{"compound": "tetragonal CuSnS2", "space_group": "P4mm", "method": "rSCAN", "remark": "doubtful: the k-mesh, or the interpolation on it, may be too coarse", "mean density of states in a window of roughly ±0.2 eV centred on EF [states/eV per atom]": 0.366}
{"compound": "1H-AlCaSi", "space_group": "P-6m2", "system": "(11-20) face, film thickness 4.2 Å", "method": "PBE", "mean density of states in a window of roughly ±0.2 eV centred on EF [states/eV per atom]": 1.136}